DFT results

PBEsol on HSE06 geometries predicts that osmium on the aluminum site in α-Al<sub>2</sub>O<sub>3</sub> (charge +3, spin 1, about C1 symmetry, nucleus: O with 1 Os at 1.94 Å and 3 Al at 1.94 to 2.15 Å, 1.94 Å from the atom with the most spin) has a ¹⁷O isotropic hyperfine coupling constant of -1.40 MHz, a uniaxial hyperfine constant b of the oxygen-17 nucleus (A∥ = a + 2b) of -5.27 MHz, a ¹⁷O C<sub>Q</sub> of 3.21 MHz and a Voronoi atomic spin population ρ of 0.077 electrons.

r²SCAN predicts that an O atom (bonded to 4 In; 3.36 Å from the defect) at an O vacancy (charge +2; the missing O was bonded to 3 In; nearest metals In at 2.3 Å, In at 2.7 Å, In at 2.8 Å, Zn at 2.9 Å and Zn at 3.0 Å) in amorphous oxide of In and Zn in the atomic ratio 2:1 (remark: not checked against measurements; a learned potential made the glass; includes a lasting rearrangement of the glass; without the cell's charged background, about 0.2 eV higher per unit of positive charge; with the core hole its sign may differ) has an initial-state O 1s binding energy relative to the average for oxygen in the defect-free film of 0.44 eV and an O 1s binding energy shift in the initial-state approximation, relative to the same atom without the defect of 0.13 eV.